Simulation summary

When electrons in 2H delafossite AgAlO2 is calculated with PBEsol on HSE06 bands, the carrier drift mobility in the a direction at 300 K is 70 cm2/V·s and the drift mobility along the c axis at 300 K is 210 cm2/V·s.

We ran PBEsol on HSE06 bands + spin-orbit coupling on holes in 1T-ZrSe2 and found that its μ_drift (300 K) is 79 cm2/V·s, its μ_w (300 K) is 38 cm2/V·s, its D(300 K) is 2.0 cm²/s, its carrier momentum relaxation time τ_m at T = 300 K is 21 fs, its percentage of resistivity due to acoustic-phonon scattering, rounded to the nearest 5 percent is 5 and its 300 K effective mass for conductivity calculations is 0.46 m0.